compound, system, method, remark, "energy gained by moving H from an interstitial site 4.9 Å into 4H-SiC to the bound site, EF at the gap centre of 4H-SiC [eV]", "ΔEb (positive if bound) with respect to H_i 4.9 Å deep in the 4H-SiC, EF = E_CBM(4H-SiC) [eV]"
N on C's site with added H near the interface of nitrided SiO2 on the polar faces of 4H-SiC, "d = 3.8 Å into 4H-SiC, interface 1, 4H-SiC (0001) (Si face)/nitrided SiO2", r2SCAN, one site in one model; not checked against measurements, 0.67, 0.84